Calculated properties

Task: estimate the PBEsol result for Ga3Sb3Te4Se2 (P-1).
Answer: atomic volume 26.8 Å³ per atom

Q: What does r²SCAN give for Ga4As3Bi (Amm2)?
A: The atomic volume is 24.9 Å³ per atom.

Q: What does PBEsol give for AlInZr4 (P-6m2)?
A: The atomic volume is 20.8 Å³ per atom.

Q: What does PBEsol+D3(BJ) give for CuIn (C2/m)?
A: The atomic volume is 16.6 Å³ per atom.